First-principles data

Ca4PdS6 [R-3c] | HSE06@PBE | calculated VBM–CBM gap: 1.31 eV
Sc₂ZnSb₄ [P4̄m2] | vdW-DF2 | calculated VBM–CBM gap: 0.00 eV
RbCuAlF6 [P312] | HSE06 | calculated VBM–CBM gap: 0.00 eV
IrPtCo₆Si₄ [Pm], (001)-plane biaxial strain: -1% | PBEsol+DMFT | calculated VBM–CBM gap: 0.00 eV
CuV2S6 [C2/m] | r²SCAN+D3(BJ) | calculated VBM–CBM gap: 0.00 eV
Nb5Te2 [I4/mmm] | rVV10 | calculated VBM–CBM gap: 0.00 eV
Fe₂Si [P6̄2m], at 3 GPa | mBEEF (remark: doubtful: it relaxed to a cell whose proportions differ from the given one's by over 8%) | calculated VBM–CBM gap: 0.00 eV
Tl₂PdF₃Cl [Amm2] | DD-r²SCANH | calculated VBM–CBM gap: 3.65 eV
Ca₅Au₄In [P4/mmm] | HSE06 | calculated VBM–CBM gap: 0.00 eV
CuFeCoSnGe [Pmma], spins up-up-down-down | LDA | calculated VBM–CBM gap: 0.00 eV
Au4Sn [I4/m] | HSE06 | calculated VBM–CBM gap: 0.00 eV
antiperovskite Ca3SnO [Pm-3m], +1.5% uniaxial strain along [111] | HSE06 | calculated VBM–CBM gap: 0.46 eV
SrSnS₃ [Cmcm] | HSE12+SOC | calculated VBM–CBM gap: 1.48 eV
CaLa2SnO6 [R-3] | LDA | calculated VBM–CBM gap: 4.20 eV
YGeTaO6 [P312] | HSE06 | calculated VBM–CBM gap: 5.12 eV
Cs₂AgBiBr₆ [Fm3̄m], (001)-plane biaxial strain: +1.2% | SCAN | calculated VBM–CBM gap: 1.38 eV; vs measured: unstrained Cs2AgBiBr6 (elpasolite (double perovskite), Fm-3m): band gap = 2.19 eV (powder, indirect)
Sc₂GeO₄ [R3̄m] | mTASK | calculated VBM–CBM gap: 2.99 eV
Sb₂Te₃ [R3̄m], in the unit cell of Pt₂Te₃ | LDA | calculated VBM–CBM gap: 0.00 eV; vs measured: unstrained Sb2Te3 (tetradymite, R-3m): band gap = 0.3 eV (298 K)
SrNiO₃ [P6₃mc], -2.25% (112̄0) biaxial strain, out-of-plane dimension fixed | HSE06 | calculated VBM–CBM gap: 3.03 eV
Ge2Sb2Se5 [Cm], +1% uniaxial strain along [100] | evGW0@r²SCAN | calculated VBM–CBM gap: 0.18 eV
ZrVCu₂Sn₄ [P4mm] | HSE06 | calculated VBM–CBM gap: 0.00 eV
CO₂ [Pa3̄] | HSE06+D3 | calculated VBM–CBM gap: 8.56 eV
Ba₄AsCl₅ [Immm], in the unit cell of Ba₄AsBr₅ | DD-r²SCANH | calculated VBM–CBM gap: 3.37 eV
ordered PbGe₀.₇₅Sn₀.₂₅ [Cmm2] | HSE06 | calculated VBM–CBM gap: 0.00 eV
Co₃GaAl₂ [I4/mmm], I4/mmm-ordered, unlike-pair fraction 67% | WC | calculated VBM–CBM gap: 0.00 eV
LiScRhPt [F4̄3m] | HSE06 | calculated VBM–CBM gap: 0.00 eV
Al4Pb [P-3m1] | r²SCAN-L | calculated VBM–CBM gap: 0.00 eV
ZrGeO₄ [P4/nbm], +2% (001) biaxial strain, out-of-plane dimension fixed | GW (G₀W₀@r²SCAN) | calculated VBM–CBM gap: 5.18 eV
K₂Cd₂STeSe [Cm] | HSE06 | calculated VBM–CBM gap: 2.19 eV
WNb₂S₄Se₂ [P6̄m2] | r²SCAN+D3(BJ) | calculated VBM–CBM gap: 0.00 eV
SrPbTe₂ [P4/mmm], in the unit cell of CaPbTe₂ | optB88-vdW | calculated VBM–CBM gap: 1.17 eV
NiCo4Ge2 [R-3m], +1.5% biaxial strain in the (0001) plane | BEEF-vdW | calculated VBM–CBM gap: 0.00 eV